Calculated properties

DFT (LDA) predicts that In1 N6 Sc2 Y3 in Cm, No. 8 ((010)-plane biaxial strain: -0.75%) has a harmonic mean of the directional hole effective masses of 0.551 mₑ.